First-principles data

As measured, AgSbTe2 (Fm-3m) has a formation enthalpy of -44.5 kJ/mol (298 K, EMF). AgSbTe$_{2}$ (space group No. 38) was studied in PET-MAD-S 1.6 (machine-learned potential), where its formation energy equals 0.0 eV per atom.
ScPb2TaO6 (space group P21/c) was studied in r2SCAN+rVV10 (remark: doubtful: it includes the strain energy of another functional's geometry), where its formation energy equals -2.7 eV per atom.
Within AM05, BaTiSb$_{2}$ (space group No. 63) is found to have a formation energy of -0.7 eV per atom.
Within MACE-MPA-0 (machine-learned potential), TiRhAgSn (space group No. 216) is found to have a formation energy of -0.3 eV per atom.
Within DFT (r2SCAN), Mg4Pb4Te3SSe4 (space group P1) is found to have a formation energy of -0.9 eV per atom.
K$_{3}$BiAs$_{6}$Se$_{12}$ (space group No. 147) was studied in DFT (LDA) (remark: doubtful: it includes the strain energy of another functional's geometry), where its formation energy equals -0.4 eV per atom.
Within r2SCAN+SOC, Sr$_{2}$MgAl$_{3}$ (space group No. 8) is found to have a formation energy of -0.2 eV per atom.
Within SOGGA, Hf$_{3}$AlN$_{2}$ (space group No. 71) is found to have a formation energy of -1.0 eV per atom.
Within OFR2, Co2ZnSn4 (space group R-3m) (remark: doubtful: it includes the strain energy of another functional's geometry) is found to have a formation energy of -0.1 eV per atom.
Within DFT (r2SCAN), Zn$_{2}$LaSi$_{2}$ (space group No. 123) is found to have a formation energy of -0.4 eV per atom.
Pb$_{6}$S$_{5}$ (space group No. 12) was studied in hybrid DFT (HSE06) (remark: doubtful: it includes the strain energy of another functional's geometry), where its formation energy equals -0.4 eV per atom.
Zn$_{2}$CdMg$_{4}$STe$_{6}$ (space group No. 8) was studied in PET-MAD-S 1.6 (machine-learned potential), where its formation energy equals -0.9 eV per atom.
Within DFT (r2SCAN), AuZnInSe$_{3}$ (space group No. 9) (P1 order with 71% unlike pairs) (remark: doubtful: it includes the strain energy of another functional's geometry) is found to have a formation energy of -0.5 eV per atom.
BaYLiTe3 (space group P21/m) was studied in DFT (LDA) (remark: doubtful: it includes the strain energy of another functional's geometry), where its formation energy equals -1.5 eV per atom.
La$_{6}$PAs$_{5}$ (space group No. 12) was studied in BLYP (remark: doubtful: it includes the strain energy of another functional's geometry), where its formation energy equals -1.6 eV per atom.
Cr3Pt7 (space group C2/m) was studied in hybrid DFT (HSE06) (remark: doubtful: it includes the strain energy of another functional's geometry), where its formation energy equals -0.4 eV per atom.
Within DFT (r2SCAN), TaCo (space group P4/nmm) is found to have a formation energy of -0.1 eV per atom.
Within DFT (r2SCAN), RuPtAl$_{2}$ (space group No. 123) is found to have a formation energy of -1.0 eV per atom.
PtSSe (space group No. 160) (R3m order with 12% unlike pairs) was studied in HSE06+D3(BJ) (remark: doubtful: it includes the strain energy of another functional's geometry), where its formation energy equals -0.4 eV per atom.
Within rVV10, Mn2Ga2Se5 (space group P-3m1) (remark: not the ground state) is found to have a formation energy of -0.4 eV per atom.
Within DFT (LDA), ScBi$_{2}$Te$_{4}$ (space group No. 166) (remark: doubtful: it includes the strain energy of another functional's geometry) is found to have a formation energy of -0.5 eV per atom.
TiP-type HfAs was studied in LAK, where its formation energy equals -1.0 eV per atom.
Within r2SCAN+D3(BJ), InGa$_{2}$Se$_{3}$ (space group No. 12) is found to have a formation energy of -0.6 eV per atom.
TaPdAg (space group No. 107) was studied in RPA@r2SCAN, where its formation energy equals 0.0 eV per atom.